First-principles data

amorphous InGaZnO_x (In/Ga/Zn molar ratio 2/1/2), Ga atom (neighbours O at 1.82, 1.86 and 1.89 Å; nearest metal Zn at 2.57 Å; 4.32 Å from the defect) with the most spin in its sphere at an O vacancy holding one H (charge 0; as H on metal; the missing O was bonded to 2 In and 2 Zn; nearest metals Zn at 1.9 Å, In at 2.1 Å, In at 2.3 Å, Zn at 2.4 Å and Ga at 2.7 Å) | HSE06 on r²SCAN geometries (remark: a learned potential made the glass; it may ionize in a larger cell; this form is never the stable one in HSE06) | local s spin magnetization inside the PAW sphere: 0.135 electrons | on-site p spin magnetisation within the PAW radius: 0.125 electrons | d-orbital spin population in the atom's PAW sphere: 0.004 electrons
amorphous InGaZnO4, In atom (neighbours O at 2.09, 2.14 and 2.17 Å; H at 2.25 Å; nearest metal Zn at 2.79 Å; 1.63 Å from the defect) with the most spin in its sphere at an O vacancy holding one H (charge 0; as H on metal; the missing O was bonded to 1 In and 3 Zn; nearest metals In at 1.6 Å, Zn at 2.2 Å, Zn at 2.3 Å, Zn at 3.0 Å and In at 3.2 Å) | r²SCAN (remark: a learned potential made the glass; it may ionize in a larger cell; this form is never the stable one in HSE06) | local s spin magnetization inside the PAW sphere: 0.128 electrons | on-site p spin magnetisation within the PAW radius: 0.060 electrons | d-orbital spin population in the atom's PAW sphere: 0.004 electrons